At the r²SCAN-D4//PBE0-D3(BJ) level, gaseous Fe(nacnac)3 (nacnac: N,N'-dimethyl-2,4-pentanediiminato) (remark: a ground state's spin is unsure) shows an energy of the sextet relative to the doublet of 34.7 kJ/mol and an energy of the quartet relative to the doublet of 53.7 kJ/mol.